DFT results

[transition-state theory on HSE06-D3(BJ)//r²SCAN+rVV10] α-cristobalite SiO2(101) with 4.9 OCH3 per nm², etch step (*O)3Si(OCH3) + HCl(g) → (*O)3SiCl + CH3OH(g) (HCl replacing OCH3), 1.63 nm² cell (remark: r2SCAN+rVV10 missed its lab check on barriers): log10 of the rate of crossing the barrier in s⁻¹ (from the gas at 1 Torr, per free site, 25 °C) = -17.1, log10 of the rate of crossing the barrier in s⁻¹ (from the gas at 1 Torr, per free site, 250 °C) = -8.9, log10 of the rate of crossing the barrier in s⁻¹ (from the gas at 1 Torr, per free site, 600 °C) = -4.4, log10 of the rate constant of crossing the barrier in s⁻¹ (from the adsorbed state, 25 °C) = -12.4, log10 of the rate constant of crossing the barrier in s⁻¹ (from the adsorbed state, 250 °C) = -2.1, log10 of the rate constant of crossing the barrier in s⁻¹ (from the adsorbed state, 600 °C) = 3.4